| crystal | symmetry | functional | remark | energy of formation [eV/atom] |
|---|---|---|---|---|
| Ta2RhPd | P4/mmm, no. 123 | DFT (LDA) | - | -0.42 |
| Ti2WIn | P4/mmm, no. 123 | PET-OMat-S (machine-learned potential) | - | -0.18 |
| ScRu3C | Pm-3m, no. 221 | DFT-PBEsol | - | -0.29 |
| Ta2ZrVN4 | P4mm, no. 99 | r2SCAN+rVV10 | not the ground state; doubtful | -1.32 |